First-principles data

[MACE-MPA-0 (machine-learned potential)] ThGa2 (space group I41/amd, no. 141), (001)-plane biaxial strain: +1.6%, cell clamped out of plane: strain energy per atom = 8.051 meV per atom, average of the two in-plane principal stresses (tension taken as positive) = 3.465 GPa
[PBEsol] ScInN2 (space group P3m1, no. 156), biaxially strained by -0.75% in the (0001) plane: lattice parameter a = 3.509 angstrom, lattice parameter c = 5.514 angstrom, density = 5.303 g/cm3, average nearest-neighbor distance ⟨d_NN⟩ = 2.107 angstrom, shortest N–X distance (X in the first shell) = 2.092 angstrom, largest N–ligand distance in the first coordination shell = 2.175 angstrom
[r2SCAN] Ti2W2AlC3 (space group P3m1): lattice parameter a = 3.048 angstrom, lattice parameter c = 23.72 angstrom, density = 9.165 g/cm3, average nearest-neighbor distance ⟨d_NN⟩ = 2.211 angstrom, shortest C–X distance (X in the first shell) = 2.072 angstrom, largest C–ligand distance in the first coordination shell = 2.221 angstrom
[LDA] VTa2NbO8 (space group Cmm2, no. 35): mean density of states in a window of roughly ±0.4 eV centred on E_F = 0.460 states/eV per atom, spin polarization near the Fermi level = 23.18 %, maximum spin magnetic moment on a single atom = 1.944 μB